Simulation summary

ordered InCl₀.₅Br₀.₅ (P4/mmm, #123); PBE; hole effective mass (harmonic mean over directions): 0.274 m₀
AsGa₂InSb₂ (P3m1, #156), under 6 GPa pressure; LDA (remark: doubtful: the gap is so narrow that the bands may be inverted); hole effective mass (harmonic mean over directions): 0.066 m₀
ordered Sn₀.₁₂₅Ge₀.₈₇₅Se (Cm, #8), +2.4% (001) biaxial strain, out-of-plane dimension fixed; GLLB-SC; hole effective mass (harmonic mean over directions): 1.461 m₀
ordered In₀.₅Sc₀.₂₅Al₀.₂₅N (I4̄, #82), keeping the In₂GaAlN₄ lattice; r2SCAN (remark: doubtful); hole effective mass (harmonic mean over directions): 1.872 m₀
orthorhombic tridymite (SiO2) (C2221), +4.5% uniaxial strain along [010], other dimensions held; PBEsol (remark: doubtful); hole effective mass (harmonic mean over directions): 2.262 m₀
ZrSn3Se8 (P-3m1); r2SCAN; hole effective mass (harmonic mean over directions): 0.504 m₀
SrSnNCl (R3m); PBEsol (remark: doubtful); hole effective mass (harmonic mean over directions): 0.932 m₀
spinel tritin tetranitride (Fd3̄m, #227); PBE (remark: doubtful); hole effective mass (harmonic mean over directions): 0.836 m₀
lithium sodium arsenide (Li₂NaAs) (Fm3̄m, #225); PBE; hole effective mass (harmonic mean over directions): 0.268 m₀; Hill shear modulus: 24.13 GPa; VRH Young's modulus: 58.52 GPa; elastic constant C11: 60.15 GPa; elastic constant C12: 20.82 GPa
lead hafnium titanium oxide (Pb₃HfTi₂O₉) (P4/mmm, #123); PBEsol; hole effective mass (harmonic mean over directions): 0.418 m₀
GeN₄Si₂ (Pm, #6), -2% biaxial strain parallel to (001); vdW-DF-cx (remark: doubtful); hole effective mass (harmonic mean over directions): 8.751 m₀
sodium silver oxide (NaAgO) (I4/mmm, #139); PBEsol; hole effective mass (harmonic mean over directions): 3.374 m₀